Calculated properties

tetragonal Ti₂NbSi₂ (P4/mbm) was studied in r²SCAN (remark: without LO-TO splitting), where its highest optical phonon frequency at Γ equals 463 cm⁻¹. Within r²SCAN, orthorhombic Sc₃Rh₃Fe₂CoCd₃ (Imm2) (remark: doubtful: it relaxed to a cell whose proportions differ from the given one's by over 8%) is found to have a formation enthalpy of -0.25 eV per atom.